Simulation summary

crystal & space group & case & experiment & theory & remark & result \\
\hline
Al₃P₂As & Cc & - & - & PET-OMat-S (machine-learned potential) & - & V/N 21.7 A^3/atom \\
tetragonal tungsten disilicide & - & - & WSi2 (hexagonal, P6222): band gap 0.4 eV (film, from temperature dependence of resistivity, resistivity versus temperature) & LDA+SOC & - & calculated energy band gap 0.00 eV \\
rutile tin dioxide & P4₂/mnm & +1.6% axial strain in the [001] direction & - & LAK & - & wavenumber of the lowest-lying optical phonon at the Brillouin zone centre (negative if imaginary) 130.3 cm^-1 \\
NaSn₃ & Pm3̄m & +2.4% axial strain in the [001] direction & - & r2SCAN & - & calculated energy band gap 0.00 eV \\
ordered Ge₀.₁Si₀.₉ & R3m & - & - & PET-OMat-S (machine-learned potential) & - & compression modulus 84 GPa \\
ordered Mg₀.₅Zn₀.₅Te & R3m & - & - & PBEsol & - & V/N 30.6 A^3/atom \\
Ti₇Cu₃Al₄ & P4mm & - & - & PBE & - & net magnetic moment μ 0.02 μB/atom \\
Mg2Hg2SeTe3 & Pm & - & - & SevenNet-0 (machine-learned potential) & - & wavenumber of the lowest-lying optical phonon at the Brillouin zone centre (negative if imaginary) 17.58 cm^-1 \\
Hf₃Ti₂Ge₃ & P6₃/mcm & - & - & revTPSS & doubtful: it includes the strain energy of another functional's geometry & formation energy per atom -0.88 eV/atom \\
BaAlSiH & P3m1 & -0.8% (0001) biaxial strain & - & GW (G₀W₀@LDA) & - & calculated energy band gap 1.00 eV \\
Ru₂Ga₃ & P6₃/mmc & - & - & PBEsol & - & formation energy per atom -0.04 eV/atom \\
ordered Cd₀.₃₇₅Zn₀.₆₂₅S & P3m1 & - & - & SevenNet-l3i5 (machine-learned potential) & - & compression modulus 61 GPa \\
Mn₃ZnN & Pm3̄m & -3% (001) biaxial strain & - & PBEsol & - & density ρ 8.193 g cm⁻³; ⟨dNN⟩ 1.974 Å; shortest Zn nearest-neighbour distance 2.556 Å; longest Zn bond length in the first coordination shell 2.618 Å; perpendicular strain ε⊥ along the (001) normal 1.629 % \\
MgZn3O4 & P3m1 & +1% uniaxial strain along [0001] & - & PET-MAD-S 1.6 (machine-learned potential) & - & V/N 11.8 A^3/atom \\
HfZrSi2O8 & P2 & - & - & PBE & - & formation energy per atom -2.90 eV/atom \\
IrCo₅ & Amm2 & -2% (100) biaxial strain & - & PBE & - & V/N 11.3 A^3/atom \\